Q: What does r2SCAN + T-matrix and Boltzmann transport give for an yttrium-on-carbon substitution in 4H-silicon carbide (P6₃mc, No. 186) (4H structure, yttrium shifted off the quasicubic carbon site to an interstitial-like position next to the vacancy, 1×10²⁰ defects per cm³ in the +3 charge state, ignoring scattering by free carriers) (remark: this method missed its lab check on dopants that give free carriers; the defect's scattering is probably a little low)?
A: The mean phonon-defect scattering rate (2 THz) is 1.4 ns⁻¹, the mean phonon-defect scattering rate (3 THz) is 17 ns⁻¹, the mean phonon-defect scattering rate (4 THz) is 380 ns⁻¹, the mean phonon-defect scattering rate (6 THz) is 220 ns⁻¹, the mean phonon-defect scattering rate (8 THz) is 250 ns⁻¹ and the mean phonon-defect scattering rate (12 THz) is 250 ns⁻¹.

Task: estimate the ωB97M-V//ωB97X-D3(BJ) result for gaseous SnHMe (name: hydrido(methyl)tin).
Answer: ground-state spin multiplicity 1

Q: What does DD-r2SCAN give for a mercury-on-silicon substitution in β-silicon nitride (P6₃/m, No. 176) (μ_tot(q = -3) = 1 μB, μ_tot(q = -4) = 0 μB) (remark: it has rearranged away from the named sites; one charge is never the lowest (negative U); an unsure charge correction; such values missed their lab check)?
A: The relaxation energy (charge -3, from the geometry of charge -4) is 1.01 eV, the Huang Rhys factor (charge -3, from the geometry of charge -4) is 44, the effective phonon energy (charge -3, along the -3/-4 configuration coordinate) is 19 meV, the relaxation energy (charge -4, from the geometry of charge -3) is 1.04 eV, the Huang Rhys factor (charge -4, from the geometry of charge -3) is 45 and the effective phonon energy (charge -4, along the -3/-4 configuration coordinate) is 19 meV.

Q: What does r²SCAN give for a Ga atom (bonded to 4 O; 2.60 Å from the defect) at an O vacancy (charge +2; the missing O was bonded to 3 In and 1 Ga; nearest metals In at 2.2 Å, In at 2.4 Å, Ga at 2.6 Å, In at 2.8 Å and In at 3.8 Å) in non-crystalline In–Ga–Zn oxide with [In]:[Ga]:[Zn] = 4:1:1 (remark: not checked against measurements; a learned potential made the glass; without the cell's charged background, about 0.2 eV higher per unit of positive charge; with the core hole its sign may differ)?
A: The initial-state Ga 1s binding-energy shift (relative to its element's mean in the defect-free film) is 0.14 eV and the initial-state Ga 1s binding-energy shift (relative to the same atom without the defect) is 0.20 eV.

Task: estimate the DD-PBE0 result for N_O in amorphous In-Ga-Zn-O (In:Ga:Zn = 1:4:1) (at the oxygen site whose three bonds to gallium measured 1.85, 1.91 and 2.01 Å before defect formation) (remark: a learned potential made the glass; not checked against measurements, and a related check on crystals missed; a single hole may be bound too weakly; one site in one model).
Answer: effective correlation energy U -0.59 eV

Q: What does GGA-PBEsol give for HfO₂ with the monoclinic P21/c structure and 6.25% cationic substitution by Te (relaxed lattice parameters and positions (zero stress), one Hf₃₀Te₂O₆₄ SQS, no configurational averaging) (remark: not checked against measurements)?
A: The shortest edge of the pseudocubic cell is 5.119 Å, the middle edge of the pseudocubic cell is 5.181 Å and the longest edge of the pseudocubic cell is 5.303 Å.

Q: What does PBE0-D3(BJ)//ωB97X-D3(BJ) give for gaseous AsF4 (name: arsenic tetrafluoride) (remark: not checked against measurements)?
A: The vertical ionization energy is 11.69 eV, the adiabatic ionization energy is 9.56 eV, the vertical electron affinity is 3.10 eV, the adiabatic electron affinity is 4.26 eV and the anion vertical detachment energy is 5.13 eV.

Q: What does PBEsol on rescaled r2SCAN geometries give for a free-standing 0.66 nm thick (111) film of ZrN (Fm-3m) (5 atomic layers, both faces Zr-terminated)?
A: The largest atomic magnetic moment is 0.41 μB, the lowest atomic magnetic moment (negative if opposed to the largest) is -0.03 μB and the net sum of the atomic magnetic moments (per 5-atom cell) is 0.79 μB.

Q: What does r2SCAN+rVV10 on rescaled PBEsol geometries give for the close-packed step with a triangular microfacet (type B) between (111) terraces of aluminum (Al) (Fm3̄m, No. 225) (obtained from the unreconstructed stepped (331) surface with single-layer steps and 5.7 Å terraces) (remark: rough, as it depends on the slab's thickness; such dipoles came out smaller than the few measured ones)?
A: The step dipole moment per period (positive if it lowers the work function) is 0.024 D.

Task: estimate the r²SCAN result for the fcc Cu(111) / D023 Al3Zr(114) junction (listed bottom to top, common cell with 22:2 surface unit cells, peak strain 2.1%, successive crystals' close-packed directions rotated 7°) (remark: an idealized interface).
Answer: net Bader charge per area of the lower Cu -5.9 e/nm² and net Bader charge per area of the upper Al3Zr 5.9 e/nm²

Q: What does r2SCAN molecular dynamics give for a lattice Al atom given an initial recoil energy in alumina (Al₂O₃) (corundum-type, single 27.1 eV recoil event in a cell of 190 atoms at 0 K, primary knock-on atom bonded to 6 O, launched ~3° off [0001] and 46° off the vector to a bonded neighbour, aimed to miss the Al atom 2.6 Å ahead by 0.1 Å)?
A: The distance of the struck atom from its site (at 36.84 fs) is 0.94 Å, the distance of the struck atom from its site (at 55.76 fs) is 0.42 Å, the distance of the struck atom from its site (at 81.05 fs) is 0.35 Å, the distance of the struck atom from its site (at 120.96 fs) is 0.31 Å, the distance of the struck atom from its site (at 180.96 fs) is 0.33 Å and the distance of the struck atom from its site (at 270.96 fs) is 0.07 Å.

Q: What does LAK give for Lu₅NiPb₃ (P6₃/mcm, No. 193) (r2SCAN-optimized geometry)?
A: The ballistic conductance per area (across the (0001) plane) is 0.406 ×10¹⁵ S/m², the ballistic conductance per area (across the (10-10) plane) is 0.281 ×10¹⁵ S/m², the ballistic conductance per area (across the (11-20) plane) is 0.278 ×10¹⁵ S/m² and the ballistic conductance per area (across the (10-11) plane) is 0.356 ×10¹⁵ S/m².